Calculated properties

When SiMe3(NMe2) adsorbed on α-cristobalite SiO2(101) with 4.9 NH2 per nm² (non-dissociative adsorption, θ = 0.61 nm⁻²) is calculated with r2SCAN+rVV10 (remark: the surface is metastable, as it has a lower form), the net Bader charge on the adsorbate is 0.02 e and the vacuum level shift on adsorption is 0.02 eV.
When gas-phase ligand exchange between WO2Cl2 and SiH(CH3)3 to form WH(O)2Cl and SiCl(CH3)3 is calculated with ωB97M-V//ωB97X-D3(BJ), the Eckart tunneling factor at the highest transition state (100 °C) is 1, the Eckart tunneling factor at the highest transition state (200 °C) is 1, the Eckart tunneling factor at the highest transition state (300 °C) is 1 and the Eckart tunneling factor at the highest transition state (400 °C) is 1.
When the reaction CH3CH2OH* → CH2CH2OH* + H* on Rh(111) precovered with 1.9 acac per nm² (1.57 nm² cell, acac: acetylacetonate) is calculated with RPBE//rev-vdW-DF2 (remark: the reactant is unbound in this method, so this means little), the activation barrier from the adsorbed reactant is 1.14 eV.
When an O atom (bonded to 2 Ga and 1 Zn; 3.90 Å from the defect) at interstitial H (charge -1; as a hydroxyl; nearest metals Zn at 2.4 Å, Ga at 2.4 Å, Ga at 2.6 Å, Ga at 2.8 Å and Zn at 3.1 Å) in In-Ga-Zn oxide (amorphous, 1:3:6 metal atomic ratio) is calculated with HSE06 on r2SCAN geometries (remark: such values missed their lab check; a learned potential made the glass; metals trap two of the electrons, and in HSE06 such forms are almost never as stable as charge +1), the quadrupole coupling C_Q of ¹⁷O is 5.50 MHz.